DFT results

Ra2PO2N2H in P212121 by r2SCAN+D4 → mean atomic volume 15.4 A^3/atom
LiCuSiS3 in C2221 by HSE06 hybrid DFT → mean atomic volume 18.5 A^3/atom
Ru<sub>2</sub>NbGe in I4/mmm by r2SCAN-L → mean atomic volume 14.9 A^3/atom
CoTe in P-3m1 by r2SCAN meta-GGA → mean atomic volume 24.8 A^3/atom
NaTi<sub>12</sub>B<sub>6</sub>O<sub>6</sub>N<sub>6</sub> in P-62m by r2SCAN meta-GGA → mean atomic volume 10.3 A^3/atom
Pb3Ti2O7 in Cmc21 by HSE06+D3 → mean atomic volume 13.3 A^3/atom
Ca<sub>9</sub>Fe<sub>2</sub>N<sub>8</sub> in C2/m by r2SCAN meta-GGA → mean atomic volume 17.1 A^3/atom
Zr6Sn16TaMoO48 in P-31m by r2SCAN meta-GGA → mean atomic volume 12.1 A^3/atom
KMgSn in P4/nmm, no spin by r2SCAN+rVV10 → mean atomic volume 32.6 A^3/atom
VGa2Al in I4/mmm by r2SCAN+rVV10 → mean atomic volume 14.1 A^3/atom
Ti<sub>32</sub>CuC<sub>28</sub> in R32 by r2SCAN meta-GGA → mean atomic volume 10.9 A^3/atom
CuTaO3 in R-3c by GGA-PBEsol → mean atomic volume 10.9 A^3/atom